Calculated properties

Crystal  Space group  Case  Theory  Remark  Result
atomic C adsorbed on Si-terminated CoSi2(111) precovered with 16.1 Si per nm²  -  1.12 nm² cell  RPBE//rev-vdW-DF2  the same calculation in rev-vdW-DF2 missed its lab check on clean surfaces; the surface itself rearranges  ΔEf [CH4(g)/H2(g) reference] 3.22 eV; weakening of adsorption relative to the clean surface (positive if weaker) 0.02 eV
a free-standing (111) film of 8 cation layers cut from monoclinic (P21/c) HfO2  -  with 4 × (O replaced by 2 F) on each face per 49 Å² cell  one-shot HSE06 on r2SCAN+rVV10 orbitals and geometries  not checked against measurements; the k-mesh can miss a band edge  average ionization potential of the two surfaces 10.72 eV; Eea averaged over the two sides 4.88 eV; calculated band gap Eg (counting any surface states) 5.83 eV
gas-phase reaction NiHCl → Ni + HCl  -  -  r2SCAN-D4//PBE0-D3(BJ)  not checked against measurements; a ground state's spin is unsure; the program warned about an electronic state  heat of reaction at 298 K (ΔH, negative if exothermic) 206.3 kJ/mol
bare Cu(111)  -  reaction HfCp(NMe2)3 → C11H22HfN3* + H* (by C-H scission; HfCp(NMe2)3 = (cyclopentadienyl)tris(dimethylamido)hafnium) at a full inhibitor layer of pyridine (bound by pyridine → C5H4N* + ½ H2; 4.7 per nm²), 1.48 nm² cell, gas at 10 Pa  transition-state theory on rev-vdW-DF2//r2SCAN+rVV10  not checked against measurements; a product has no bond to the surface, and might desorb; the inhibitors move aside, over an unknown barrier; with estimated vibrations  log10 of the rate constant of the reverse reaction in s⁻¹ at 250 °C 0.2
*SiClI2 → *SiClI + *I on t-WSi2(112) (tetragonal phase, Si-terminated)  -  -  harmonic transition-state theory on RPBE//rev-vdW-DF2  -  log10(k1/s⁻¹), forward step, T = 200 °C 9.4; log10(k1/s⁻¹), forward step, T = 300 °C 9.9; log10(k1/s⁻¹), forward step, T = 400 °C 10.3; log10 of the reverse rate constant in s⁻¹ at 300 °C, per site at unit coverages 6.5
isolated neutral Br–Au atom pair  -  lowest state found, impact parameter b = 0, vs. Ecm  scalar-relativistic Hartree-Fock  not checked against measurements  closest-approach distance at 1 eV 1.947 Å; closest-approach distance at 3 eV 1.848 Å; closest-approach distance at 10 eV 1.664 Å; closest-approach distance at 30 eV 1.444 Å; closest-approach distance at 100 eV 1.179 Å; closest-approach distance at 300 eV 0.944 Å
AlN(0001) with three NH2 and one NH3 per four outermost Al atoms, one on each  -  surface N atom (bonded to 2 H and Al, and to Al of the adsorbate; donating 2 H bonds to N; 0.1 Å above the adsorbate-free surface's top heavy atom) beside intact adsorbed AlMe2(OiPr), coverage = 1.00/nm2  HSE06 ΔSCF on r2SCAN+rVV10 geometries  its lab check passed, but had no case like this; the slab has an unscreened polarization field; the slab's own field lowers the top's lines by roughly 0.55 eV against the substrate's  N 1s binding energy (referenced to the vacuum level of the adsorbate-free surface, calibrated to one measured line) 402.03 eV; ΔBE(N 1s) vs. the substrate peak 1.27 eV
SiO2 on GaN(1-100)  -  mean line of the regular Ga atoms inside the GaN in a stack  PBEsol ΔSCF on HSE06 geometries  one small model of the interface  Ga 2p binding energy relative to gas-phase GaCl3 (solid referenced to the GaN valence band maximum, gas to the vacuum level) -10.19 eV
amorphous phase of In-Ga-Zn-O with 4:2:3 cation stoichiometry  -  Ga atom (bonded to 4 O; 2.80 Å from the defect) at interstitial H (charge -1; as H on metal; nearest metals In at 1.9 Å, Ga at 2.0 Å, Ga at 2.1 Å, Ga at 2.8 Å and Zn at 3.4 Å)  LAK on r2SCAN geometries  such values missed their lab check; a learned potential made the glass; usually not the lowest form at this charge  ⁷¹Ga quadrupolar coupling constant C_Q 16.2 MHz
Σ5 (310)[001] symmetric tilt grain boundary in rock-salt TiC  -  -  DFT-r2SCAN  not checked against measurements  GB energy 2.71 J m-2; excess volume per unit area 0.51 Å
β-Ga2O3  No. 12  Cu_Ga center, charge +1, spin 3/2, on the Ga site with 6 O at a mean 2.00 Å, about Cs symmetry, nucleus: O with 3 Ga at 1.89 to 2.04 Å, 3.24 Å from the atom with the most spin  r2SCAN on HSE06 geometries  in a test radical the isotropic part was over 25% off the all-electron value  isotropic hyperfine parameter a for ¹⁷O -22.8 MHz; ¹⁷O axial hyperfine parameter b with A∥ = a + 2b -18.6 MHz
isolated neutral F–In atom pair  -  lowest electronic state found, relative to the separated-atom limit  scalar-relativistic PBE0  not checked against measurements  interaction energy at a separation of 1.1 Å 42.58 eV; interaction energy at a separation of 1.2 Å 23.80 eV; interaction energy at a separation of 1.3 Å 11.87 eV; interaction energy at a separation of 1.4 Å 4.470 eV; interaction energy at a separation of 1.5 Å -0.027 eV; interaction energy at a separation of 1.6 Å -2.691 eV
N2/Rh(111), clean surface  -  molecularly adsorbed at 1.01 per nm²  r2SCAN+rVV10  this method missed its lab check  E_slab+ads − E_slab − E_ads,free -0.75 eV
otherwise H-covered Si(001)-2×1 with rebonded SB steps  -  reaction CH3* + H* → CH4(g) (recombinative desorption) at the two atoms of the upper terrace's last dimer (Si-CH3 and Ge-H), 4.73 nm² cell  rev-vdW-DF2//r2SCAN+rVV10  r2SCAN+rVV10 missed its lab check on barriers  E_act 2.31 eV; reverse barrier height with respect to the products in their adsorbed state 1.18 eV
amorphous phase of In-Ga-Zn-O with 1:1:2 cation stoichiometry  -  O atom (bonded to 1 In and 2 Zn; 3.49 Å from the defect) at interstitial H (charge +1; as a hydroxyl; nearest metals In at 2.5 Å, Zn at 2.5 Å, In at 2.7 Å, In at 2.7 Å and Zn at 2.7 Å)  HSE06 on r2SCAN geometries  such values missed their lab check; a learned potential made the glass  C_Q(¹⁷O) -2.24 MHz
•Si≡(Ge,O,Si) dangling bond near the interface of the HfO2/SiO2/Si0.75Ge0.25(001) stack with the Si0.75Ge0.25 strained to Si  -  0.6 Å into the Si0.75Ge0.25 from interface 1, the upper (001) face of Si0.75Ge0.25 against SiO2, total charge 0, reaction: Si-H + H2O → Si-OH + H2  r2SCAN + transition-state theory with a kT/h prefactor  one path at one site in one model; the products have a lower arrangement; not checked against measurements  decadic logarithm of the ZPVE-corrected rate constant of the reverse reaction in s⁻¹ at 125 °C -7.9; decadic logarithm of the ZPVE-corrected rate constant of the reverse reaction in s⁻¹ at 400 °C 0.8